DFT results

| crystal | symmetry | functional | B0 [GPa] |
|---|---|---|---|
| Cd2HgZnSe2S2 | No. 25 | DFT-PBEsol | 59 |